DFT results

A Si_P center in chalcopyrite-type ZnGeP₂ (1 in 16) was studied in PBEsol (remark: doubtful), where its total magnetic moment per cell equals 0.201 Bohr magnetons and its highest spin moment of any atom equals 0.043 Bohr magnetons.
Rh substituting for Mo in 3R-MoS2 (R3m) (5% Rh) was studied in LMBJ, where its total magnetic moment per cell equals 3 Bohr magnetons and its highest spin moment of any atom equals 0.522 Bohr magnetons.
Within r2SCAN, Mg substituting for Bi in Bi2Ge3O9 (P63/m) (1 in 4) (remark: doubtful: the moment doesn't fit the electron count, so bands are partly filled on this k-mesh) is found to have a total magnetic moment per cell of 0.778 Bohr magnetons and a highest spin moment of any atom of 0.127 Bohr magnetons.
Within r2SCAN, a Crᵢ (q = 0) center in Zn₂Cr₃AlSe₈ (R3̄m) (28-atom cell) is found to have a total magnetic moment per cell of 23.93 Bohr magnetons and a highest spin moment of any atom of 3.903 Bohr magnetons.
An In_Nb center in ferroelectric LiNbO₃ (R3c) (1 in 8) was studied in r2SCAN, where its total magnetic moment per cell equals 2 Bohr magnetons and its highest spin moment of any atom equals 0.518 Bohr magnetons.
Within PBEsol, Mn substituting for Mg in MgAl2O4 (I41/amd) (1 in 4) is found to have a total magnetic moment per cell of 5 Bohr magnetons and a highest spin moment of any atom of 4.341 Bohr magnetons.
A V_Mn (q = 0) center in MnPd₇ (Fm3̄m) (32-atom cell) was studied in HSE12 (remark: not the ground state; doubtful), where its total magnetic moment per cell equals 24.8 Bohr magnetons.
Within optB86b-vdW, Nb substituting for W in K2WO3S (P-1) (1 in 4) is found to have a total magnetic moment per cell of 1 Bohr magnetons and a highest spin moment of any atom of 0.335 Bohr magnetons.
Within r2SCAN, Te substituting for Se in perovskite CuSeO3 (Pnma) (12.5% Te) is found to have a total magnetic moment per cell of 8 Bohr magnetons and a highest spin moment of any atom of 0.656 Bohr magnetons.
Ni substituting for Co (13-fold site) in Ti3Co2 (P4/mmm) (1 in 16) was studied in r2SCAN (remark: doubtful), where its total magnetic moment per cell equals 11.34 Bohr magnetons.
Within AM05, Ge substituting for B (next to 1 F and 3 O) in BiB2O4F (P32) (1 in 6) is found to have a total magnetic moment per cell of 1 Bohr magnetons and a highest spin moment of any atom of 0.391 Bohr magnetons.
A neutral O vacancy (site 1 of 2) in FeZnSn2O6 (R3) (40-atom cell) was studied in r2SCAN, where its total magnetic moment per cell equals 16.03 Bohr magnetons and its highest spin moment of any atom equals 3.511 Bohr magnetons.
A V_H (q = 0) center (6-fold site) in La₂PoH₄ (R3̄m) (49-atom cell) was studied in r2SCAN, where its total magnetic moment per cell equals 1 Bohr magnetons and its highest spin moment of any atom equals 0.057 Bohr magnetons.
Within r2SCAN, Sc substituting for Hf in HfSnO4 (I-4m2) (1 in 5) is found to have a total magnetic moment per cell of 1 Bohr magnetons and a highest spin moment of any atom of 0.114 Bohr magnetons.
An Au_Mg center (site 3 of 3) in Mg₄STe₃ (Pmn2₁) (1 in 16) was studied in PBEsol, where its total magnetic moment per cell equals 1 Bohr magnetons and its highest spin moment of any atom equals 0.194 Bohr magnetons.
A Ni_N center in SiN₂ (Pa3̄) (1 in 32) was studied in r2SCAN, where its total magnetic moment per cell equals 1 Bohr magnetons and its highest spin moment of any atom equals 0.366 Bohr magnetons.
Ni substituting for Zn in zinc-blende ZnSe (F-43m) (12.5% Ni) was studied in HSE06, where its total magnetic moment per cell equals 2 Bohr magnetons.
A Bi_Se center (site 2 of 3) in Pb₂Sn₂SSe₃ (P4mm) (1 in 12) was studied in r2SCAN (remark: doubtful), where its total magnetic moment per cell equals 0.442 Bohr magnetons and its highest spin moment of any atom equals 0.082 Bohr magnetons.
A Cs_Rb center in RbUO₃ (Pm3̄m) (1 in 8) was studied in TASK, where its total magnetic moment per cell equals 7.999 Bohr magnetons and its highest spin moment of any atom equals 1.154 Bohr magnetons.
Within r2SCAN+rVV10, a Hᵢ (q = 0) center in cubic perovskite CsMnCl₃ (30-atom cell) is found to have a total magnetic moment per cell of 1 Bohr magnetons and a highest spin moment of any atom of 4.514 Bohr magnetons.
A Hᵢ (q = 0) center in RuAgBi₂O₆ (R3) (30-atom cell) was studied in r2SCAN+rVV10, where its total magnetic moment per cell equals 8 Bohr magnetons and its highest spin moment of any atom equals 1.577 Bohr magnetons.
Within BEEF-vdW, a Nb_Bi center (next to 3 S) in sulphotsumoite (Bi₃Te₂S) (1 in 18) is found to have a total magnetic moment per cell of 1.994 Bohr magnetons and a highest spin moment of any atom of 0.921 Bohr magnetons.
Within PBEsol, a neutral Ac interstitial in AcCuTeO6 (P312) (27-atom cell) (remark: doubtful: two programs disagree under PBEsol) is found to have a total magnetic moment per cell of 3 Bohr magnetons.
A Cl_N center in rock salt AlN (12.5% Cl) was studied in LDA (remark: doubtful), where its total magnetic moment per cell equals 0.000 Bohr magnetons.
An O_N center (next to 5 Al and 1 Ga) in GaAl₂N₃ (P4/nmm) (1 in 24) was studied in PBEsol (remark: doubtful), where its total magnetic moment per cell equals 0.116 Bohr magnetons and its highest spin moment of any atom equals 0.015 Bohr magnetons.
Within rSCAN, a Fe_Pb center in rutile PbO₂ (1 in 8) (remark: doubtful: the moment doesn't fit the electron count, so bands are partly filled on this k-mesh) is found to have a total magnetic moment per cell of 2.741 Bohr magnetons and a highest spin moment of any atom of 2.560 Bohr magnetons.
Within PBEsol, an Au_Co center in CoOsF₆ (R3̄) (1 in 4) (remark: doubtful: two programs disagree under PBEsol) is found to have a total magnetic moment per cell of 18 Bohr magnetons.
A Ta_W center in RbInW₂O₈ (P3̄m1) (1 in 6) was studied in BEEF-vdW, where its total magnetic moment per cell equals 1 Bohr magnetons and its highest spin moment of any atom equals 0.449 Bohr magnetons.
A neutral He interstitial in BaMnWO6 (P312) (27-atom cell) was studied in r2SCAN+rVV10, where its total magnetic moment per cell equals 9 Bohr magnetons and its highest spin moment of any atom equals 2.637 Bohr magnetons.
A neutral B interstitial in InAl2B3N6 (Cm) (36-atom cell) was studied in PBEsol (remark: doubtful: the moment doesn't fit the electron count, so bands are partly filled on this k-mesh), where its total magnetic moment per cell equals 0.700 Bohr magnetons and its highest spin moment of any atom equals 0.062 Bohr magnetons.
A Ru_Ag center in delafossite AgInO₂ (1 in 7) was studied in PBEsol, where its total magnetic moment per cell equals 3.074 Bohr magnetons.
Within BEEF-vdW, Ni substituting for V in YVO4 (I41/amd) (1 in 8) is found to have a total magnetic moment per cell of 1 Bohr magnetons and a highest spin moment of any atom of 0.518 Bohr magnetons.